Simulation summary

TiNiAl2 intermetallic (space group Pmc21) / EAM (force field) / Voigt–Reuss–Hill shear modulus 29.54 GPa / isotropic Young's modulus in the Voigt–Reuss–Hill (VRH) scheme 78.23 GPa / polycrystalline Poisson's ratio ν (Hill average) 0.324 / polycrystalline longitudinal sound velocity 5.181 km/s / shear sound speed (polycrystalline) 2.642 km/s / Debye temperature from elastic constants 351.6 K